First-principles data

Formula; Space group; System; Theory; Remark; Result
trigonal GaBAs2; P3m1; neutral missing arsenic atom (v_As) (next to 1 B and 3 Ga), supercell size: 36 atoms, reference: pure elements; r2SCAN+D4; -; formation enthalpy 1.59 eV
tetragonal MgRh2Ni; I-4m2; -; r²SCAN; -; "lattice parameter a 3.745 angstrom; cell length c 7.637 angstrom"
orthorhombic ZrPt2Si2; Fmmm; -; r²SCAN; doubtful: the cells may differ in a second way, such as a distortion that only some of them made, so their differences needn't come from the stated change; N(E) within ~0.4 eV of E_F 0.493 states/eV per atom
hexagonal SrPdIn; P-62m; (10-10) slab, thickness t = 13.0 Å; r²SCAN; -; "⟨d_NN⟩ 2.924 angstrom; vertical distance between the film's topmost and bottommost nuclei 11.97 angstrom; minimum interatomic distance 2.750 angstrom"
hexagonal Mg2RhSi; P6_3/mmc; neutral missing rhodium atom (v_Rh), supercell size: 32 atoms, reference: pure elements; r2SCAN-L; doubtful: it includes the strain energy of another functional's geometry; formation enthalpy 3.48 eV
orthorhombic NbPt2; Immm; -; BEEF-vdW; -; N(E) within ~0.4 eV of E_F 0.573 states/eV per atom
cubic Ta3Sn; Pm-3n; tungsten incorporated on the tin sublattice (W_Sn), site fraction 1/8; HSE06; -; N(E) within ~0.4 eV of E_F 0.721 states/eV per atom
tetragonal TiNbSi2As2; P4mm; neutral missing silicon atom (v_Si), supercell size: 24 atoms, reference: pure elements; HSE06; doubtful: it includes the strain energy of another functional's geometry; formation enthalpy 2.34 eV